Computed values

monoclinic Y2AlCo2Ir [C2/m]; r2SCAN; mean distance from Co to its 12 nearest neighbours 2.824 Å; mean distance from Ir to its 12 nearest neighbours 2.827 Å
Co5RhNi5 [P1]; PBEsol; mean distance from Co to its 12 nearest neighbours 2.475 Å
Pt4CoNi3Ga4 [P-1]; r2SCAN; mean distance from Co to its 12 nearest neighbours 2.652 Å
monoclinic FeCoPt3Ni4 [Cm]; r2SCAN; mean distance from Co to its 12 nearest neighbours 2.600 Å; mean distance from Fe to its 12 nearest neighbours 2.600 Å
monoclinic FeCoNi10 [C2/m]; r2SCAN; mean distance from Co to its 12 nearest neighbours 2.462 Å; mean distance from Fe to its 12 nearest neighbours 2.469 Å
FeCoPd2Ni5 [Cm]; r2SCAN; mean distance from Co to its 12 nearest neighbours 2.542 Å; mean distance from Fe to its 12 nearest neighbours 2.546 Å
monoclinic V4Co5Pd [Cm]; PBEsol; mean distance from Co to its 12 nearest neighbours 2.522 Å; mean distance from Pd to its 12 nearest neighbours 2.577 Å
Ti7Fe5Co [Cm]; PBEsol; mean distance from Co to its 12 nearest neighbours 2.592 Å; mean distance from Fe to its 12 nearest neighbours 2.595 Å
monoclinic Co2Ru4Ni6Cu3 [C2/m]; PBEsol; mean distance from Co to its 12 nearest neighbours 2.530 Å; mean distance from Ru to its 12 nearest neighbours 2.539 Å
monoclinic TaTiCo3Ru3 [Pm]; r2SCAN; mean distance from Co to its 12 nearest neighbours 2.627 Å; mean distance from Ru to its 12 nearest neighbours 2.641 Å
monoclinic Mn2CoPd3Ni9 [Cm]; PBEsol; mean distance from Co to its 12 nearest neighbours 2.507 Å; mean distance from Mn to its 12 nearest neighbours 2.513 Å
triclinic CoNi3Pt4 [P1]; PBEsol; mean distance from Co to its 12 nearest neighbours 2.622 Å
CoRhNi2Cu3 [P21/m]; PBEsol; mean distance from Co to its 12 nearest neighbours 2.525 Å; mean distance from Rh to its 12 nearest neighbours 2.534 Å
orthorhombic IrRh2Co2Ni3 [Fmmm]; r2SCAN; mean distance from Co to its 12 nearest neighbours 2.588 Å
monoclinic Ru4CoIr7 [C2]; r2SCAN; mean distance from Co to its 12 nearest neighbours 2.666 Å; mean distance from Ir to its 12 nearest neighbours 2.687 Å
monoclinic Cu5CoPt2Ni6 [Cm]; PBEsol; mean distance from Co to its 12 nearest neighbours 2.552 Å; mean distance from Pt to its 12 nearest neighbours 2.573 Å
orthorhombic Ti2CoIr3 [Pmn21]; PBEsol; mean distance from Co to its 12 nearest neighbours 2.669 Å
Cr2Co3Ir3 [Fmmm]; r2SCAN (remark: doubtful); mean distance from Co to its 12 nearest neighbours 2.624 Å
monoclinic Cu5Co2PtNi6 [Cm]; PBEsol; mean distance from Co to its 12 nearest neighbours 2.497 Å; mean distance from Pt to its 12 nearest neighbours 2.560 Å